Calculated properties

| Crystal | Space group | System | Theory | Remark | Result | experimental value |
|---|---|---|---|---|---|---|
| TiGa4O8 | C2/m | temperature: 300, grain: 20 | Boltzmann equation in PET-MAD, on a structure that the potential relaxed and DFT didn't | - | mean lattice thermal conductivity κ_L at 300 K (BTE, machine learning potential) 7.47 W m⁻¹ K⁻¹; κ_L along the highest-κ_L direction (BTE, MLIP, 300 K) 13.54 W m⁻¹ K⁻¹; lowest directional lattice thermal conductivity at 300 K from the Boltzmann transport equation with a machine-learning interatomic potential 3.84 W m⁻¹ K⁻¹; highest-to-lowest directional ratio of lattice thermal conductivity κ_l at 300 K obtained by solving the BTE with a machine learning potential (MLP) 3.53; orientation-averaged phonon thermal conductivity at 300 K excluding phonon-isotope scattering (BTE with MLIP force constants) 7.51 W m⁻¹ K⁻¹; average fractional linewidth Γ/ω at T = 300 K from the phonon BTE with an ML potential 4.15 % | - |
| Y2S3 | C2/m | temperature: 300 | Boltzmann equation in PET-MAD, on a structure that the potential relaxed and DFT didn't | - | mean lattice thermal conductivity κ_L at 300 K (BTE, machine learning potential) 2.97 W m⁻¹ K⁻¹; κ_L along the highest-κ_L direction (BTE, MLIP, 300 K) 4.96 W m⁻¹ K⁻¹; lowest directional lattice thermal conductivity at 300 K from the Boltzmann transport equation with a machine-learning interatomic potential 1.16 W m⁻¹ K⁻¹; highest-to-lowest directional ratio of lattice thermal conductivity κ_l at 300 K obtained by solving the BTE with a machine learning potential (MLP) 4.29; orientation-averaged phonon thermal conductivity at 300 K excluding phonon-isotope scattering (BTE with MLIP force constants) 2.99 W m⁻¹ K⁻¹; average fractional linewidth Γ/ω at T = 300 K from the phonon BTE with an ML potential 1.96 % | - |
| IrAsS | Pca2_1 | temperature: 300 | Boltzmann equation in PET-MAD, on a structure that the potential relaxed and DFT didn't | - | mean lattice thermal conductivity κ_L at 300 K (BTE, machine learning potential) 34.60 W m⁻¹ K⁻¹; κ_L along the highest-κ_L direction (BTE, MLIP, 300 K) 35.71 W m⁻¹ K⁻¹; lowest directional lattice thermal conductivity at 300 K from the Boltzmann transport equation with a machine-learning interatomic potential 32.87 W m⁻¹ K⁻¹; highest-to-lowest directional ratio of lattice thermal conductivity κ_l at 300 K obtained by solving the BTE with a machine learning potential (MLP) 1.09; orientation-averaged phonon thermal conductivity at 300 K excluding phonon-isotope scattering (BTE with MLIP force constants) 34.95 W m⁻¹ K⁻¹; average fractional linewidth Γ/ω at T = 300 K from the phonon BTE with an ML potential 0.27 % | - |
| CdSeO3 | Pnma | temperature: 300 | Boltzmann equation in PET-MAD, on a structure that the potential relaxed and DFT didn't | - | mean lattice thermal conductivity κ_L at 300 K (BTE, machine learning potential) 3.74 W m⁻¹ K⁻¹; κ_L along the highest-κ_L direction (BTE, MLIP, 300 K) 4.25 W m⁻¹ K⁻¹; lowest directional lattice thermal conductivity at 300 K from the Boltzmann transport equation with a machine-learning interatomic potential 3.25 W m⁻¹ K⁻¹; highest-to-lowest directional ratio of lattice thermal conductivity κ_l at 300 K obtained by solving the BTE with a machine learning potential (MLP) 1.31; orientation-averaged phonon thermal conductivity at 300 K excluding phonon-isotope scattering (BTE with MLIP force constants) 3.77 W m⁻¹ K⁻¹; average fractional linewidth Γ/ω at T = 300 K from the phonon BTE with an ML potential 3.45 % | - |
| MgTe | F-43m | temperature: 300 | Boltzmann equation in PET-MAD, on a structure that the potential relaxed and DFT didn't | - | mean lattice thermal conductivity κ_L at 300 K (BTE, machine learning potential) 17.26 W m⁻¹ K⁻¹; κ_L along the highest-κ_L direction (BTE, MLIP, 300 K) 17.26 W m⁻¹ K⁻¹; lowest directional lattice thermal conductivity at 300 K from the Boltzmann transport equation with a machine-learning interatomic potential 17.26 W m⁻¹ K⁻¹; highest-to-lowest directional ratio of lattice thermal conductivity κ_l at 300 K obtained by solving the BTE with a machine learning potential (MLP) 1.00; orientation-averaged phonon thermal conductivity at 300 K excluding phonon-isotope scattering (BTE with MLIP force constants) 18.10 W m⁻¹ K⁻¹; average fractional linewidth Γ/ω at T = 300 K from the phonon BTE with an ML potential 0.88 % | - |
| InAs | P4_2/mnm | temperature: 300, grain: 20 | Boltzmann equation in PET-MAD, on a structure that the potential relaxed and DFT didn't | - | mean lattice thermal conductivity κ_L at 300 K (BTE, machine learning potential) 10.01 W m⁻¹ K⁻¹; κ_L along the highest-κ_L direction (BTE, MLIP, 300 K) 12.02 W m⁻¹ K⁻¹; lowest directional lattice thermal conductivity at 300 K from the Boltzmann transport equation with a machine-learning interatomic potential 9.01 W m⁻¹ K⁻¹; highest-to-lowest directional ratio of lattice thermal conductivity κ_l at 300 K obtained by solving the BTE with a machine learning potential (MLP) 1.33; orientation-averaged phonon thermal conductivity at 300 K excluding phonon-isotope scattering (BTE with MLIP force constants) 10.03 W m⁻¹ K⁻¹; average fractional linewidth Γ/ω at T = 300 K from the phonon BTE with an ML potential 1.29 % | InAs (F-43m): thermal conductivity = 26.8 W/(m K) (polycrystal) |
| ZnCa2Se3 | Cc | temperature: 300 | Boltzmann equation in PET-MAD, on a structure that the potential relaxed and DFT didn't | - | mean lattice thermal conductivity κ_L at 300 K (BTE, machine learning potential) 1.92 W m⁻¹ K⁻¹; κ_L along the highest-κ_L direction (BTE, MLIP, 300 K) 2.45 W m⁻¹ K⁻¹; lowest directional lattice thermal conductivity at 300 K from the Boltzmann transport equation with a machine-learning interatomic potential 1.53 W m⁻¹ K⁻¹; highest-to-lowest directional ratio of lattice thermal conductivity κ_l at 300 K obtained by solving the BTE with a machine learning potential (MLP) 1.60; orientation-averaged phonon thermal conductivity at 300 K excluding phonon-isotope scattering (BTE with MLIP force constants) 1.95 W m⁻¹ K⁻¹; average fractional linewidth Γ/ω at T = 300 K from the phonon BTE with an ML potential 1.97 % | - |
| WCa3O6 | R-3 | temperature: 300 | Boltzmann equation in PET-MAD, on a structure that the potential relaxed and DFT didn't | - | mean lattice thermal conductivity κ_L at 300 K (BTE, machine learning potential) 6.32 W m⁻¹ K⁻¹; κ_L along the highest-κ_L direction (BTE, MLIP, 300 K) 6.40 W m⁻¹ K⁻¹; lowest directional lattice thermal conductivity at 300 K from the Boltzmann transport equation with a machine-learning interatomic potential 6.17 W m⁻¹ K⁻¹; highest-to-lowest directional ratio of lattice thermal conductivity κ_l at 300 K obtained by solving the BTE with a machine learning potential (MLP) 1.04; orientation-averaged phonon thermal conductivity at 300 K excluding phonon-isotope scattering (BTE with MLIP force constants) 6.35 W m⁻¹ K⁻¹; average fractional linewidth Γ/ω at T = 300 K from the phonon BTE with an ML potential 1.81 % | - |
| CuGeAsTe | R3m | temperature: 300 | Boltzmann equation in PET-MAD, on a structure that the potential relaxed and DFT didn't | without scattering by electrons; metallic, and in good metals electrons carry most of the heat; the lattice part leaves out scattering by electrons, so may be too high | mean lattice thermal conductivity κ_L at 300 K (BTE, machine learning potential) 12.82 W m⁻¹ K⁻¹; κ_L along the highest-κ_L direction (BTE, MLIP, 300 K) 13.40 W m⁻¹ K⁻¹; lowest directional lattice thermal conductivity at 300 K from the Boltzmann transport equation with a machine-learning interatomic potential 11.65 W m⁻¹ K⁻¹; highest-to-lowest directional ratio of lattice thermal conductivity κ_l at 300 K obtained by solving the BTE with a machine learning potential (MLP) 1.15; orientation-averaged phonon thermal conductivity at 300 K excluding phonon-isotope scattering (BTE with MLIP force constants) 13.27 W m⁻¹ K⁻¹; lattice contribution to the a-axis thermal conductivity at 300 K (MLFF + BTE) 13.40 W m⁻¹ K⁻¹ | - |
| AlVO3 | R-3 | temperature: 300 | Boltzmann equation in PET-OMat, on a structure that the potential relaxed and DFT didn't | without scattering by spins | mean lattice thermal conductivity κ_L at 300 K (BTE, machine learning potential) 17.14 W m⁻¹ K⁻¹; κ_L along the highest-κ_L direction (BTE, MLIP, 300 K) 19.18 W m⁻¹ K⁻¹; lowest directional lattice thermal conductivity at 300 K from the Boltzmann transport equation with a machine-learning interatomic potential 16.12 W m⁻¹ K⁻¹; highest-to-lowest directional ratio of lattice thermal conductivity κ_l at 300 K obtained by solving the BTE with a machine learning potential (MLP) 1.19; orientation-averaged phonon thermal conductivity at 300 K excluding phonon-isotope scattering (BTE with MLIP force constants) 17.15 W m⁻¹ K⁻¹; lattice contribution to the a-axis thermal conductivity at 300 K (MLFF + BTE) 16.12 W m⁻¹ K⁻¹ | - |
| Ga2SiO5 | I4_1/amd | temperature: 300, grain: 20 | Boltzmann equation in PET-MAD, on a structure that the potential relaxed and DFT didn't | - | mean lattice thermal conductivity κ_L at 300 K (BTE, machine learning potential) 10.84 W m⁻¹ K⁻¹; κ_L along the highest-κ_L direction (BTE, MLIP, 300 K) 13.34 W m⁻¹ K⁻¹; lowest directional lattice thermal conductivity at 300 K from the Boltzmann transport equation with a machine-learning interatomic potential 5.83 W m⁻¹ K⁻¹; highest-to-lowest directional ratio of lattice thermal conductivity κ_l at 300 K obtained by solving the BTE with a machine learning potential (MLP) 2.29; orientation-averaged phonon thermal conductivity at 300 K excluding phonon-isotope scattering (BTE with MLIP force constants) 10.92 W m⁻¹ K⁻¹; average fractional linewidth Γ/ω at T = 300 K from the phonon BTE with an ML potential 2.09 % | - |
| Ga2ZnO4 | Fd-3m | temperature: 300 | Boltzmann equation in PET-OMat, on a structure that the potential relaxed and DFT didn't | - | mean lattice thermal conductivity κ_L at 300 K (BTE, machine learning potential) 18.44 W m⁻¹ K⁻¹; κ_L along the highest-κ_L direction (BTE, MLIP, 300 K) 18.44 W m⁻¹ K⁻¹; lowest directional lattice thermal conductivity at 300 K from the Boltzmann transport equation with a machine-learning interatomic potential 18.44 W m⁻¹ K⁻¹; highest-to-lowest directional ratio of lattice thermal conductivity κ_l at 300 K obtained by solving the BTE with a machine learning potential (MLP) 1.00; orientation-averaged phonon thermal conductivity at 300 K excluding phonon-isotope scattering (BTE with MLIP force constants) 18.69 W m⁻¹ K⁻¹; average fractional linewidth Γ/ω at T = 300 K from the phonon BTE with an ML potential 1.70 % | thermal conductivity = 22.13 W/(m K) (spinel, single crystal, 298 K) |
| Zn2SrO3 | P2_12_12_1 | temperature: 300 | Boltzmann equation in PET-MAD, on a structure that the potential relaxed and DFT didn't | - | mean lattice thermal conductivity κ_L at 300 K (BTE, machine learning potential) 1.58 W m⁻¹ K⁻¹; κ_L along the highest-κ_L direction (BTE, MLIP, 300 K) 2.20 W m⁻¹ K⁻¹; lowest directional lattice thermal conductivity at 300 K from the Boltzmann transport equation with a machine-learning interatomic potential 1.27 W m⁻¹ K⁻¹; highest-to-lowest directional ratio of lattice thermal conductivity κ_l at 300 K obtained by solving the BTE with a machine learning potential (MLP) 1.74; orientation-averaged phonon thermal conductivity at 300 K excluding phonon-isotope scattering (BTE with MLIP force constants) 1.59 W m⁻¹ K⁻¹; average fractional linewidth Γ/ω at T = 300 K from the phonon BTE with an ML potential 4.90 % | - |
| SnIn5Sb3Te | P1 | temperature: 300, grain: 20 | Boltzmann equation in PET-MAD, on a structure that the potential relaxed and DFT didn't | without scattering by electrons | mean lattice thermal conductivity κ_L at 300 K (BTE, machine learning potential) 6.56 W m⁻¹ K⁻¹; κ_L along the highest-κ_L direction (BTE, MLIP, 300 K) 6.80 W m⁻¹ K⁻¹; lowest directional lattice thermal conductivity at 300 K from the Boltzmann transport equation with a machine-learning interatomic potential 6.42 W m⁻¹ K⁻¹; highest-to-lowest directional ratio of lattice thermal conductivity κ_l at 300 K obtained by solving the BTE with a machine learning potential (MLP) 1.06; orientation-averaged phonon thermal conductivity at 300 K excluding phonon-isotope scattering (BTE with MLIP force constants) 6.59 W m⁻¹ K⁻¹; lattice contribution to the a-axis thermal conductivity at 300 K (MLFF + BTE) 6.53 W m⁻¹ K⁻¹ | - |
| SnW2O8 | P2/c | temperature: 300 | Boltzmann equation in PET-MAD, on a structure that the potential relaxed and DFT didn't | - | mean lattice thermal conductivity κ_L at 300 K (BTE, machine learning potential) 7.98 W m⁻¹ K⁻¹; κ_L along the highest-κ_L direction (BTE, MLIP, 300 K) 9.17 W m⁻¹ K⁻¹; lowest directional lattice thermal conductivity at 300 K from the Boltzmann transport equation with a machine-learning interatomic potential 7.02 W m⁻¹ K⁻¹; highest-to-lowest directional ratio of lattice thermal conductivity κ_l at 300 K obtained by solving the BTE with a machine learning potential (MLP) 1.31; orientation-averaged phonon thermal conductivity at 300 K excluding phonon-isotope scattering (BTE with MLIP force constants) 8.03 W m⁻¹ K⁻¹; average fractional linewidth Γ/ω at T = 300 K from the phonon BTE with an ML potential 1.35 % | - |
| ZnMg3S4 | Pmn2_1 | temperature: 300 | Boltzmann equation in PET-MAD, on a structure that the potential relaxed and DFT didn't | - | mean lattice thermal conductivity κ_L at 300 K (BTE, machine learning potential) 15.30 W m⁻¹ K⁻¹; κ_L along the highest-κ_L direction (BTE, MLIP, 300 K) 16.12 W m⁻¹ K⁻¹; lowest directional lattice thermal conductivity at 300 K from the Boltzmann transport equation with a machine-learning interatomic potential 13.83 W m⁻¹ K⁻¹; highest-to-lowest directional ratio of lattice thermal conductivity κ_l at 300 K obtained by solving the BTE with a machine learning potential (MLP) 1.17; orientation-averaged phonon thermal conductivity at 300 K excluding phonon-isotope scattering (BTE with MLIP force constants) 16.06 W m⁻¹ K⁻¹; average fractional linewidth Γ/ω at T = 300 K from the phonon BTE with an ML potential 0.73 % | - |